{"compound": "ScAgIn", "space_group": "P63/mmc", "method": "r2SCAN", "real part of the dielectric function at 633 nm": -5.7, "ε_2 at 633 nm": 13}